B3LYP-D4/C-PCM with no outer waters run on [CuI2(H2O)]− in water, distorted trigonal planar, singlet finished: length of the Cu–I bond = 2.538 Å, copper–water bond length = 2.276 Å